r2SCAN+rVV10 gives LaEu2SnN [P4/mmm] an avg. Im ε_inter for λ from 800 to 2500 nm of 16.
r²SCAN gives tetragonal Ag3MgSr2As4 [P-4m2] an avg. Im ε_inter for λ from 800 to 2500 nm of 6.2.
r²SCAN gives monoclinic Sc6CSe5 [C2/m] an avg. Im ε_inter for λ from 800 to 2500 nm of 12.
r²SCAN gives orthorhombic CuPd2La [Pnma] an avg. Im ε_inter for λ from 800 to 2500 nm of 31.
r²SCAN predicts that hexagonal HfPo [P63/mmc] has an avg. Im ε_inter for λ from 800 to 2500 nm of 36.
r²SCAN predicts that tetragonal Al2CuV [P4/mmm] has an avg. Im ε_inter for λ from 800 to 2500 nm of 29.
r²SCAN predicts that tetragonal Al3Ga4AgBa2 [P-4m2] has an avg. Im ε_inter for λ from 800 to 2500 nm of 29.
r²SCAN predicts that tetragonal Rh2NbTa5 [P-4m2] has an avg. Im ε_inter for λ from 800 to 2500 nm of 58.
r²SCAN predicts that monoclinic Y4SiPS2 [P2/m] has an avg. Im ε_inter for λ from 800 to 2500 nm of 3.2.
r²SCAN gives SrRh2GeP [I4mm] an avg. Im ε_inter for λ from 800 to 2500 nm of 22.
r²SCAN predicts that CsPtSn2 [Cmcm] has an avg. Im ε_inter for λ from 800 to 2500 nm of 17.
r²SCAN predicts that trigonal IrRh2Sc3 [P-3m1] has an avg. Im ε_inter for λ from 800 to 2500 nm of 52.
r²SCAN gives orthorhombic AuRhTi [Imm2] an avg. Im ε_inter for λ from 800 to 2500 nm of 24.
r²SCAN predicts that rhombohedral Al2PdMgSc4 [R-3m] has an avg. Im ε_inter for λ from 800 to 2500 nm of 30.
r²SCAN gives Ba4SrPa3O12 [Im-3m] an avg. Im ε_inter for λ from 800 to 2500 nm of 0.10.
r²SCAN gives Sr2ZnGa3Al4 [P-4m2] an avg. Im ε_inter for λ from 800 to 2500 nm of 24.
r²SCAN gives tetragonal ZnNi4La2Sb3 [P-4m2] an avg. Im ε_inter for λ from 800 to 2500 nm of 26.
r²SCAN gives orthorhombic BiAu10Sr [Pmmm] an avg. Im ε_inter for λ from 800 to 2500 nm of 43.
r²SCAN gives tetragonal RhRuY2 [P4/mmm] an avg. Im ε_inter for λ from 800 to 2500 nm of 27.
r²SCAN gives tetragonal Al7ZnLa2 [P-4m2] an avg. Im ε_inter for λ from 800 to 2500 nm of 40.
r²SCAN predicts that orthorhombic Co5Nb3 [Cmmm] has an avg. Im ε_inter for λ from 800 to 2500 nm of 37.
r²SCAN predicts that Sc3InSn2 [C2/c] has an avg. Im ε_inter for λ from 800 to 2500 nm of 35.
r2SCAN+rVV10 gives orthorhombic Pd2Ba3As2 [Immm] an avg. Im ε_inter for λ from 800 to 2500 nm of 7.7.
r²SCAN predicts that trigonal Bi2Hf4AsP [P-3m1] has an avg. Im ε_inter for λ from 800 to 2500 nm of 35.
r²SCAN gives orthorhombic In2PdZr [Cmcm] an avg. Im ε_inter for λ from 800 to 2500 nm of 28.
r²SCAN predicts that tetragonal Au8Pt4Y [I4/mmm] has an avg. Im ε_inter for λ from 800 to 2500 nm of 41.
r²SCAN gives orthorhombic TaTi2C3 [Pnma] an avg. Im ε_inter for λ from 800 to 2500 nm of 8.0.
r²SCAN gives tetragonal Ni9Fe2Mo [P4/mmm] an avg. Im ε_inter for λ from 800 to 2500 nm of 65.
r²SCAN predicts that HoMgSn [I4/mmm] has an avg. Im ε_inter for λ from 800 to 2500 nm of 23.
r²SCAN predicts that tetragonal Pt6ThY [P4/mmm] has an avg. Im ε_inter for λ from 800 to 2500 nm of 5.4.
r²SCAN predicts that orthorhombic Cu5Ni [Amm2] has an avg. Im ε_inter for λ from 800 to 2500 nm of 32.
r2SCAN+rVV10 gives monoclinic RhPt2Se6 [C2/m] an avg. Im ε_inter for λ from 800 to 2500 nm of 21.